First-principles data

formula & space group & case & theory & remark & result \\
\hline
Sr2ZrSnO6 & P21/c & - & DFT (PBEsol) & - & conduction-band effective mass 0.57 m0 \\
rhombohedral Sc$_4$IrCu$_2$Zn & R$\bar{3}$m & neutral vacancy on the Sc sublattice (8-fold site), 32 atoms per supercell, pure elements as reference & DFT (r2SCAN) & - & energy of formation 2.83 eV \\
Y2ZnGa3 & P3m1 & (11-20) surface, 8.7 Å film & DFT (PBEsol) & - & average DOS within approximately ±0.2 eV of the Fermi level 0.597 states/eV per atom \\
tetragonal ordered RuGe$_{0.5}$Sn$_{0.5}$ & P4/mmm & - & DFT (r2SCAN) & - & lattice parameter a 3.092 Å; length of lattice vector c 6.306 Å; volumetric mass density 10.84 g/cm³; mean nearest-neighbour distance 2.663 Å; min. internuclear distance 2.629 Å \\
(001)-oriented cubic V$_2$Al$_3$ surface & P4$_1$32 & 8.3 Å thick & DFT (PBEsol) & - & average DOS within approximately ±0.2 eV of the Fermi level 0.923 states/eV per atom \\
cubic Cs$_2$SeCl$_6$ & Fm$\bar{3}$m & neutral vacancy on the Se sublattice, 36 atoms per supercell, pure elements as reference & MACE-MPA-0 (machine-learned potential) & - & energy of formation 4.12 eV \\
(110)-oriented monoclinic TiRuO$_3$ surface & P2$_1$/m & 10.8 Å thick & DFT (r2SCAN) & - & ionization energy 4.98 eV \\
tetragonal TiAl$_2$ & I4/mmm & neutral vacancy on the Ti sublattice, 27-atom simulation cell & mBEEF & - & average DOS within approximately ±0.4 eV of the Fermi level 0.605 states/eV per atom \\
monoclinic Sn$_4$PtS$_{10}$ & C2/m & free-standing 2D crystal, 2-layer slab & DFT (LDA) & doubtful & conduction-band effective mass 0.51 m0 \\
Cu2ZnSiS4 & Pmn21 & Ti substituting for Si, 1 in 4 & hybrid DFT (HSE06) & - & energy of substitution -1.51 eV \\
AlPSiS & P3m1 & - & PET-OMat-S+D3(BJ) (machine-learned potential) & - & single-crystal elastic constant C44 15.04 GPa; Poisson's ratio (Voigt–Reuss–Hill average) 0.223 \\
orthorhombic ordered Sc$_4$Al$_{0.5}$In$_{0.5}$BiN$_2$ & Imm2 & - & hybrid DFT (HSE06) & doubtful: it includes the strain energy of another functional's geometry & enthalpy of mixing ΔH$_{mix}$ from the P$\bar{6}$m2 end members Sc$_4$InBiN$_2$ and Sc$_4$AlBiN$_2$ 1.038 meV per atom \\
Mg3MoO6 & R-3 & neutral H interstitial, 40-atom cell, from the pure elements & DFT (r2SCAN) & - & energy of formation 0.31 eV \\
In5Ga2P6As & Cm & Cd substituting for In (site 1 of 5), 20% Cd & DFT (r2SCAN) & - & calculated maximum gap around the Fermi energy 1.053 eV; calculated E$_{LUMO}$ − E$_{HOMO}$ 0.000 eV \\
trigonal Sn$_2$PtSe$_6$ & P$\bar{3}$1m & neutral Pt-on-Sn antisite defect, 27-atom simulation cell & HISS & - & calculated maximum gap around the Fermi energy 1.656 eV; calculated E$_{LUMO}$ − E$_{HOMO}$ 1.656 eV \\
monoclinic TaPt$_2$S$_3$Se$_3$ & Cm & free-standing 2D crystal, 2-layer slab & r²SCAN+D3(BJ) & doubtful & work function Φ 4.66 eV \\
hexagonal Cs$_3$AgO & P6$_3$/mmc & - & SevenNet-l3i5+D3(BJ) (machine-learned potential) & - & single-crystal elastic constant C11 19.07 GPa; single-crystal elastic constant C12 8.87 GPa; single-crystal elastic constant C13 4.20 GPa; single-crystal elastic constant C33 20.70 GPa; single-crystal elastic constant C44 -1.16 GPa; maximum zone-centre vibrational frequency of the computational cell 247.2 cm⁻¹ \\
CaMg2Au3 & P4/mmm & - & DFT (r2SCAN) & - & single-crystal elastic constant C33 133.4 GPa; single-crystal elastic constant C44 38.25 GPa; Poisson's ratio (Voigt–Reuss–Hill average) 0.304; longitudinal sound velocity v$_l$ (polycrystalline) 3.560 km s⁻¹; v$_t$ (polycrystal) 1.890 km s⁻¹; θ$_D$^el 234.0 K \\
tetragonal CoPdZn$_2$ & P4/mmm & - & PET-OMat-S (machine-learned potential) & - & single-crystal elastic constant C44 90.90 GPa; Poisson's ratio (Voigt–Reuss–Hill average) 0.324; longitudinal sound velocity v$_l$ (polycrystalline) 4.892 km s⁻¹; v$_t$ (polycrystal) 2.496 km s⁻¹; θ$_D$^el 352.8 K \\
trigonal Mn$_2$SnF$_6$ & P$\bar{3}$1m & - & DFT (PBEsol) & - & lattice parameter a 5.535 Å; length of lattice vector c 5.044 Å; volumetric mass density 4.250 g/cm³; mean nearest-neighbour distance 2.143 Å; Mn–neighbour distance averaged over the 6 closest atoms 2.109 Å \\
Mg4LaZn & Pmma & neutral Zn vacancy, 24-atom cell & DFT (r2SCAN) & - & average DOS within approximately ±0.4 eV of the Fermi level 0.580 states/eV per atom \\
(010)-oriented orthorhombic TlCdSb surface & Pnma & 4.9 Å thick & hybrid DFT (HSE06) & - & conduction band minimum below the vacuum level 3.34 eV \\
HfZrGa2 & I41md & - & MACE-MPA-0 (machine-learned potential) & - & Voigt–Reuss–Hill shear modulus 62.87 GPa; Young's modulus E in the Hill approximation 157.7 GPa; single-crystal elastic constant C11 163.6 GPa; single-crystal elastic constant C12 90.83 GPa; single-crystal elastic constant C13 58.64 GPa; single-crystal elastic constant C33 221.6 GPa \\
triclinic Cs$_2$GeSe$_4$ & P$\bar{1}$ & neutral vacancy on the Se sublattice (site 1 of 3), 28-atom simulation cell & GW (G0W0@PBE) & - & calculated maximum gap around the Fermi energy 2.990 eV; calculated E$_{LUMO}$ − E$_{HOMO}$ 2.990 eV \\